{"formula": "fluorinated (0001)-oriented alpha-phase Al2O3, fluorine areal density 10.2×10¹⁴ cm⁻²", "case": "reaction Al* + NH3(g) → Al(NH3)* at a top Al atom (originally bonded to 3 F and 3 O), rebuilt surface structure, A_cell = 1.37 nm²", "xc": "RPBE//r²SCAN+rVV10", "remark": "not checked against measurements; a state may be metastable; the starting site has a lower form; the surface has many rebuilt forms, and lower ones may exist", "reaction energy of the ligand's uptake [eV]": -1.60}
{"formula": "Cl-terminated m-HfO2(-111) (9.2 Cl nm⁻²)", "case": "reaction Hf(hfac)* + Cl* + Hhfac(g) → Hf(hfac)2* + HCl(g) at a top Hf atom (originally bonded to 4 O and 3 Cl), cell area 1.31 nm²", "xc": "r²SCAN+rVV10", "remark": "not checked against measurements; includes the strain of a crowded layer; may include a rearrangement of the surface", "reaction energy of the ligand's uptake [eV]": -0.41}
{"formula": "α-AlF3(01-12) with one added AlF3 unit", "case": "reaction AlI* + F* + SiI4(g) → AlI2* + SiFI3(g) at the added Al atom (originally bonded to 5 F), 1.92 nm² cell", "xc": "ωB97M-V//r²SCAN+rVV10", "remark": "not checked against measurements; a state may be metastable", "reaction energy of the ligand's uptake [eV]": -0.02}